Rh3MnSc2 (P-3m1, trigonal) by GGA-PBEsol -> lowest ω_opt(Γ) (< 0 if imaginary) 139.5 cm-1
In2Rh4LaCa (P-6m2, hexagonal) by PET-OMAD-S (machine-learned potential) -> lowest ω_opt(Γ) (< 0 if imaginary) 47.28 cm-1
CrMoCN (P-3m1) by PET-OMat-S (machine-learned potential) -> lowest ω_opt(Γ) (< 0 if imaginary) 129.2 cm-1
W2NbGe2Si4 (I4mm, tetragonal) by GGA-PBEsol -> lowest ω_opt(Γ) (< 0 if imaginary) 106.6 cm-1